DFT results

According to r2SCAN, the complex formed by fluorine at an interstitial site and lithium substituting for zinc in indium gallium zinc oxide (InGaZnO₄) (space group P2/m) (ordered mixed crystal) (remark: Li_Zn–F_i(0) can rearrange into a lower defect; Li_Zn–F_i can rearrange into a lower defect; F_i can rearrange into a lower defect) has a binding energy Eb ((Li_Zn–Fᵢ) (q = 0) from Li_Zn (q = 0) + Fᵢ (q = 0), > 0 is attractive) of 0.34 eV.